DFT results

Within RPBE//r2SCAN+rVV10, the reaction Si2H5* → SiH2* + SiH3* (decomposition of an adsorbed fragment; the group's SiH3 moves to a surface Si atom that is three or more bonds from its site, and its Si atom bonds to a surface Si atom that is bonded to its site) at neighbouring atoms of two dimers in one row (Si-Si2H5 and Si-H) on (001)-(2×1) surface of Si, clean away from the reaction site (slab model with a 2.36 nm² lateral cell) (remark: r2SCAN+rVV10 missed its lab check on barriers; a bare dimer is flat rather than buckled in some state; a spin crossing wasn't calculated; an unconfirmed saddle) is found to have an activation barrier of 1.11 eV and a reverse reaction barrier of 1.69 eV.
The reaction O-H* + SiH(NMe2)3 → O-SiH(NMe2)2* + HNMe2 (first ligand exchange) on hydroxylated α-cristobalite SiO2(101) with 4.9 single silanols per nm² (slab model with a 1.63 nm² lateral cell) was studied in ωB97M-V//r2SCAN+rVV10 (remark: r2SCAN+rVV10 missed its lab check on barriers), where its activation barrier relative to the adsorbed state equals 0.37 eV, its ETS relative to separated reactants equals -0.60 eV, its reverse activation energy from the adsorbed products equals 0.92 eV and its maximum uphill energy along the full pathway through desorption, from any state to any later one equals 0.37 eV.